At the r²SCAN level, rhombohedral PbMo6S8 [No. 148] shows a theoretical electronic band gap of 0.00 eV. According to r²SCAN, orthorhombic V6Mo5Al [No. 71] has a theoretical electronic band gap of 0.00 eV. At the HSE level, RbPb2P5O15 [Pc] shows a theoretical electronic band gap of 5.78 eV. According to HSE, orthorhombic CsCuZnS2 [No. 67] has a theoretical electronic band gap of 3.19 eV. According to HSE, trigonal MgCO3 [No. 150] has a theoretical electronic band gap of 6.98 eV. According to HSE, triclinic CsOsH2Br8 [No. 2] has a theoretical electronic band gap of 1.62 eV. At the HSE level, monoclinic KNaHgSe2 [No. 13] shows a theoretical electronic band gap of 2.61 eV. At the r²SCAN level, Sr4Ir2In3 [C2/m] shows a theoretical electronic band gap of 0.00 eV. At the r²SCAN level, orthorhombic RbCdPdF6 [No. 74] shows a theoretical electronic band gap of 1.37 eV. According to HSE, Cu6FeTiSe8 [P-42m] has a theoretical electronic band gap of 0.00 eV. At the HSE level, BaTi10O20 [P-1] shows a theoretical electronic band gap of 1.21 eV. At the HSE level, triclinic C14H12O2 [No. 2] shows a theoretical electronic band gap of 4.19 eV.